an antiparallel bilayer of SnSe2 in AbC AcB stacking, at +2% biaxial strain, sites lettered from the bottom, anions in capitals by r2SCAN+rVV10 (remark: not checked against measurements) -> interlayer distance between facing atomic planes 3.045 angstrom, potential step (top vacuum minus bottom vacuum) 23.2 mV, interlayer shear frequency ωS in the rigid-layer model 17.2 1/cm, interlayer breathing mode frequency in the rigid-layer approximation 26.1 1/cm, average electrostatic potential at the top-layer atoms relative to the bottom-layer atoms 24.8 mV, bottom-to-top interlayer electron transfer Δn -0.65 ×10¹² cm⁻²
Hf0.5Zr0.5O2 in the tetragonal P42/nmc structure with Be replacing 3.12% of the cations, charge-balanced by vacancies on 1.56% of the O sites, clamped to the polar phase's (001) plane at 0% biaxial strain, in its own lowest orientation, one quasi-random Zr16Hf15BeO63 cell by LDA (remark: not checked against measurements; the tetragonal cell is distorted, and is tetragonal only on average) -> computed energy band gap (counting any defect levels) 4.0 eV
SiO2 on 4H-SiC(0001) and (000-1) (model 2), added F atom (bonded to 1 Si at 1.59 Å; 0.7 Å into the amorphous SiO2 from the interface at the Si face (0001) of 4H-SiC) at a Si dangling bond (backed by three C) with added F (charge 0; 0.1 Å into the 4H-SiC from the interface at the Si face (0001) of 4H-SiC) in a stack by HSE (remark: one small model of the interface) -> q_IAO(F) in the ground state -0.52 e
gaseous CoOF2, name: difluorooxocobalt by PBE0-D3(BJ)//ωB97X-D3(BJ) (remark: not checked against measurements) -> electron affinity (vertical) 3.23 eV, EA_ad 4.20 eV, vertical detachment energy (VDE) of the anion 4.59 eV
substitutional Cl at the O site in a-InGaZnO with In:Ga:Zn = 4:2:3, at an O site originally bonded to Zn at 2.08 Å, In at 2.11 Å, In at 2.18 Å, In at 2.21 Å, Fermi level at the conduction band minimum, against ½Cl2 and ½O2 by HSE06 (relaxed in HSE06) (remark: a learned potential made the glass; not checked against measurements; one site in one model) -> defect formation energy, q = +1 2.33 eV, defect formation energy, q = -1 4.03 eV
a-InGaZnO (In:Ga:Zn = 1:3:6), Ga atom (bonded to 4 O; 3.98 Å from the defect) at an O vacancy holding one H (charge +1; as H on metal; the missing O was bonded to 1 Ga and 3 Zn; nearest metals Zn at 1.7 Å, Zn at 1.9 Å, Zn at 2.2 Å, Ga at 2.9 Å and Zn at 2.9 Å) by r²SCAN (remark: not checked against measurements; a learned potential made the glass; without the cell's charged background, about 0.2 eV higher per unit of positive charge; with the core hole its sign may differ) -> initial-state Ga 1s core-level shift (CLS) from the mean Ga binding energy in the defect-free film -0.05 eV, defect-induced initial-state shift in the Ga 1s binding energy of the same atom -0.04 eV
pristine (100) surface of TiN, reaction [C6H5N]H* + HfCl4 → [C6H5N]HfCl3* + HCl at a full inhibitor layer of aniline (bound by aniline → C6H6N* + ½ H2; 4.5 per nm²), less one molecule per cell,, 1.78 nm² cell, gas at 10 Pa by transition-state theory on rev-vdW-DF2//r2SCAN+rVV10 (remark: not checked against measurements; from a constrained structure, not a true saddle; the products lie above the transition state; with estimated vibrations) -> log10 of the first-order rate constant for reaction of the adsorbed species, in s⁻¹, at 250 °C 0.8
aqueous cleavage of the Si-O bond of Si-OH at a corner of the cage Si4O6, whose other corners bear H (a cluster model of SiO2) by HF, 3 further explicit waters, etchant at 1 mol/L, associative path by r2SCAN-D4/SMD//B3LYP-D4 (remark: this method missed its lab check) -> Gibbs free energy change for forming the third intermediate (adduct) from the isolated reactants at 25 °C 13.1 kJ mol⁻¹, TS4 free energy referenced to the infinitely separated reactants (Si–O bond rupture and H transfer, 25 °C) 27.6 kJ mol⁻¹
bare (010) surface of NiSi (space group Pnma, b < a and b < c), Br atom (bonded to H, and to Ni of the surface) of intact adsorbed HBr, coverage 0.89 per nm² by RPBE ΔSCF on r2SCAN+rVV10 geometries (remark: not checked against measurements; the thin slab distorts; the surface is metastable, as it has a lower form; at best metastable, as a reacted form is lower) -> Br 3d5/2 binding energy shift relative to Br bonded to H in gas-phase HBr (work function of the adsorbate-free surface added) -2.13 eV
Si0.5Ge0.5(100)-(2×1), with one H on each dimer atom, recoil ejection of SiH from the surface, kick 25° from the outward normal at a random open azimuth to the group SiH as a whole, which has 3 Si-Ge bonds to the surface and whose Si lies 1.47 Å below the highest atom, 1.22 nm² cell at 0 K, one trajectory after a recoil of 8.095 eV by r2SCAN molecular dynamics -> vertical displacement of SiH at 138.88 fs 3.51 angstrom, vertical displacement of SiH at 178.57 fs 4.00 angstrom
one nitrogen atom incorporated on the ruthenium sublattice of RuAl at 4.3 Å below the aluminum-terminated (100) face, N relaxes off the site by r2SCAN+rVV10 on rescaled rev-vdW-DF2 geometries (remark: the same calculation in rev-vdW-DF2 missed its lab check on pure metals) -> ΔE for host + NH3(g) → host with N in place of one Ru + 3/2 H2(g) + Ru(s) 3.15 eV
I atom loss from gaseous MoO2I to form MoO2 by CCSD(T)//ωB97X-D3(BJ) (remark: not checked against measurements; some of this molecule's thresholds have a large triples correction) -> bond strength (BDE, 0 K) 3.24 eV
L21 SnNi2Mg by RPBE + Boltzmann transport (remark: the same calculation in r2SCAN missed its lab check) -> electron mean free path λ at 295 K, from the ρλ product and the phonon-limited resistivity 8.74 nm, electronic mean free path at 295 K, weighted by contribution to the current 12.0 nm
the reaction HCOO* → CO2* + H* on Ir(111) precovered with 13.6 F per nm², 1.03 nm² cell by optB88-vdW//rev-vdW-DF2 (remark: the same calculation in rev-vdW-DF2 missed its lab check on clean surfaces' barriers; the barrier may be too high, as the path starts above the reactants' lowest state; the saddle is mainly another motion than the bond's breaking) -> activation barrier relative to the adsorbed reactant 2.00 eV, ETS − E(separately adsorbed products) 1.69 eV
a-SiO2 with 4.1 OH/nm², etch step (*O)2SiF2 + HF(g) + HF(g) → (*O)SiF3 + *OH + HF(g) (HF breaking the Si-O back bond, with a second HF as the proton's relay; once the site has reacted with 1 HF), at a site where one Si atom starts bonded to F at 1.57, F at 1.57, O at 1.61, O at 1.61 Å, 1.45 nm² cell by transition-state theory on rev-vdW-DF2//r2SCAN+rVV10 (remark: r2SCAN+rVV10 missed its lab check on barriers; one patch of a glass that a learned potential made; one site of one small amorphous model; the surface is metastable, as it has a lower form) -> log10 k_ads→TS (s⁻¹) at 25 °C, adsorbed state as reactant -9.0, log10 k_ads→TS (s⁻¹) at 250 °C, adsorbed state as reactant -0.2, log10 k_ads→TS (s⁻¹) at 600 °C, adsorbed state as reactant 4.5
β-silicon nitride, P replacing Si next to P replacing Si, charge 0, Cs symmetry, local vibrational mode: the 3rd highest of 4, in a phonon gap by r²SCAN -> fraction of the mode's kinetic energy on an N atom 1.70 Å from the defect's P (larger fraction of 2 such atoms) 0.32, fraction of the mode's kinetic energy on an N atom 1.70 Å from the defect's P (smaller fraction of 2 such atoms) 0.30, proportion of the vibrational mode's kinetic energy localised on the phosphorus of the defect 0.12